First-principles data

Formula & Symmetry & Theory & Result \\
\hline
Hf3FeC & Cmcm & r²SCAN & computed E_g 0.00 eV \\
Ta3WSe8 & Cm & r2SCAN+rVV10 & Drude plasma energy ħΩ_p 1.05 eV; Fermi velocity v_F (rms) 2.33 ×10⁵ m/s; λ × ρ_0 117 ×10⁻¹⁶ Ω m²; ω_p,min 0.80 eV; max. plasma freq. 1.29 eV; resistivity × MFP along the best axis 92.2 ×10⁻¹⁶ Ω m² \\
Rh3B2 & Fdd2 & r²SCAN & average Rh Bader charge -0.13 e; average B Bader charge 0.19 e \\
Nb12WSn3 & Pmmm & r²SCAN & hyperbolic bandwidth 0.00 eV; mean imaginary part of the interband dielectric function from 800 to 2500 nm 63 \\
ScCo2Sb & Fm-3m & r²SCAN & computed band gap in the semiconducting spin channel 1.24 eV \\
IrZn6 & Cmmm & r²SCAN & computed E_g 0.00 eV \\
CsTl2InCl6 & R-3 & r2SCAN+rVV10 & average Cs Bader charge 0.87 e; average Tl Bader charge 0.76 e; average In Bader charge 1.75 e; average Cl Bader charge -0.69 e \\
Ti2Ta2Rh & I4/mmm & r²SCAN & minimum titanium–rhodium bond distance d_min 2.72 Å; first-neighbor distance r(Ta–Ta) 2.80 Å \\